Calculated properties

ScZrNi2Sn2 (R3m, no. 160); r²SCAN; Sn 5s electron count per atom (filled states): 1.4; barycentre of the filled part of the Sn 5s band referenced to the Fermi energy: -7.40 eV; Sn 5p electron count per atom (filled states): 3.2; barycentre of the filled part of the Sn 5p band referenced to the Fermi energy: -2.22 eV
BaPtZnGe2 (I-4m2, no. 119); r²SCAN; Ge 4s electron count per atom (filled states): 1.7; barycentre of the filled part of the Ge 4s band referenced to the Fermi energy: -8.48 eV; Ge 4p electron count per atom (filled states): 3.4; barycentre of the filled part of the Ge 4p band referenced to the Fermi energy: -2.88 eV
Sr2V2O4(SeO3)3 (P21/c); r²SCAN; V 3d electron count per atom (filled states): 2.9; occupied V 3d band center relative to the valence band maximum: -3.05 eV; Se 4p electron count per atom (filled states): 2.1; occupied Se 4p band center relative to the valence band maximum: -4.67 eV; O 2p electron count per atom (filled states): 4.9; occupied O 2p band center relative to the valence band maximum: -2.39 eV
Y3Pt2Si4 (C2/m, no. 12); r²SCAN; Y 4d electron count per atom (filled states): 2.0; barycentre of the filled part of the Y 4d band referenced to the Fermi energy: -2.65 eV; Pt 5d electron count per atom (filled states): 9.0; barycentre of the filled part of the Pt 5d band referenced to the Fermi energy: -4.05 eV; Si 3p electron count per atom (filled states): 3.0; barycentre of the filled part of the Si 3p band referenced to the Fermi energy: -3.36 eV
RuPdGa2 (P4/mmm, no. 123); r²SCAN; Ru 4d electron count per atom (filled states): 7.5; barycentre of the filled part of the Ru 4d band referenced to the Fermi energy: -2.64 eV; Pd 4d electron count per atom (filled states): 9.3; barycentre of the filled part of the Pd 4d band referenced to the Fermi energy: -4.22 eV; Ga 4s electron count per atom (filled states): 1.0; barycentre of the filled part of the Ga 4s band referenced to the Fermi energy: -8.07 eV
YScGa6 (P4/mmm); r²SCAN; Ga 4p electron count per atom (filled states): 2.0; barycentre of the filled part of the Ga 4p band referenced to the Fermi energy: -3.55 eV
Cs3NdCr3O12 (C2/c, no. 15); r²SCAN; Cs 5p electron count per atom (filled states): 5.9; occupied Cs 5p band center relative to the valence band maximum: -5.87 eV; Nd 5d electron count per atom (filled states): 1.1; occupied Nd 5d band center relative to the valence band maximum: -2.77 eV; Cr 3d electron count per atom (filled states): 3.9; occupied Cr 3d band center relative to the valence band maximum: -3.46 eV
ScTi4Se8 (C2, no. 5); r²SCAN; Sc 3d electron count per atom (filled states): 1.7; Ti 3d electron count per atom (filled states): 2.7; barycentre of the filled part of the Ti 3d band referenced to the Fermi energy: -2.70 eV; Se 4p electron count per atom (filled states): 4.6; barycentre of the filled part of the Se 4p band referenced to the Fermi energy: -3.38 eV
CaFeTeO6 (P-31c, no. 163); r2SCAN+U; Fe 3d electron count per atom (filled states): 5.6; occupied Fe 3d band center relative to the valence band maximum: -5.88 eV; Te 5s electron count per atom (filled states): 0.7; occupied Te 5s band center relative to the valence band maximum: -9.61 eV; Te 5p electron count per atom (filled states): 1.2; occupied Te 5p band center relative to the valence band maximum: -5.58 eV
DyV6Sn6 (P6/mmm, no. 191); r²SCAN; Sn 5p electron count per atom (filled states): 2.9; barycentre of the filled part of the Sn 5p band referenced to the Fermi energy: -2.98 eV
C12H12Br2CdN2 (C2/c); r2SCAN+rVV10; N 2p electron count per atom (filled states): 3.6; occupied N 2p band center relative to the valence band maximum: -4.08 eV; H 1s electron count per atom (filled states): 0.7; occupied H 1s band center relative to the valence band maximum: -5.15 eV; Cd 4d electron count per atom (filled states): 10; occupied Cd 4d band center relative to the valence band maximum: -6.42 eV
ScInTeO6 (P-31c, no. 163); r²SCAN; Te 5s electron count per atom (filled states): 0.7; occupied Te 5s band center relative to the valence band maximum: -9.05 eV; Te 5p electron count per atom (filled states): 1.2; occupied Te 5p band center relative to the valence band maximum: -5.11 eV; O 2p electron count per atom (filled states): 5.0; occupied O 2p band center relative to the valence band maximum: -2.15 eV